monoclinic hafnia (P2_1/c), W_Hf–V_Hf, charge -3, spin 1/2, about C1 symmetry, nucleus: W with 7 O at 1.81 to 2.31 Å, part of the defect and with the most spin | r2SCAN on HSE06 geometries (remark: transition-metal guests' couplings missed their lab check; the orbital term is left out, and may be large; the isotropic part lacks core polarization; in a test radical the isotropic part was over 25% off the all-electron value) | axial ¹⁸³W hyperfine coupling b (A∥ = a + 2b): -29.0 MHz